Simulation summary

Crystal	System	Theory	Remark	Result
Si0.5Ge0.5(100) with coadsorbed OH (on every dimer Si) and H (on every dimer Ge) in an alternating-side pattern along the row	etch step (*Ge)2(*GeH)Si(OH) + HF(g) + HF(g) → (*Ge)2(*GeH)SiF + HF(g) + H2O(g) (HF replacing OH, with a second HF as the proton's relay), 1.22 nm² slab cell, reaction at the Si with starting bonds of 1.66 Å to O and 2.39, 2.39 and 2.46 Å to Ge, of which the 1.66 Å one is cleaved	transition-state theory on RPBE//r2SCAN+rVV10	r2SCAN+rVV10 missed its lab check on barriers; one random arrangement of the alloy	log base 10 of the per-second reaction rate constant of the adsorbed species at 25 °C -4.6; log base 10 of the per-second reaction rate constant of the adsorbed species at 250 °C 2.4; log base 10 of the per-second reaction rate constant of the adsorbed species at 600 °C 6.1
otherwise H-covered Si(001) with a (2×1) reconstruction	reaction AsH3(g) → AsH2* + H* (dissociative adsorption) at the two atoms of one dimer (bare Si and bare Si), cell cross-section 2.36 nm² parallel to the surface	transition-state theory on HSE06-D3(BJ)//r2SCAN+rVV10 with a ωB97M-V cluster correction	r2SCAN+rVV10 missed its lab check on barriers	log10[k(800 °C)/s⁻¹], starting from the adsorbed state 9.5; log10[k(1000 °C)/s⁻¹], starting from the adsorbed state 10.0
α-cristobalite SiO2(101) with 4.9 single silanols per nm²	reaction O-SiH3* + H2O → O-SiH2(OH)* + H2 (co-reactant's ligand exchange; following O-H* + SiH3(NiPr2) → O-SiH3* + HNiPr2; the grafted Si is bonded to one O of the surface), 1.63 nm² cell	transition-state theory on rev-vdW-DF2//r2SCAN+rVV10	r2SCAN+rVV10 missed its lab check on barriers	log10[k(300 °C)/s⁻¹], starting from the adsorbed state 0.9; log10[k(400 °C)/s⁻¹], starting from the adsorbed state 2.3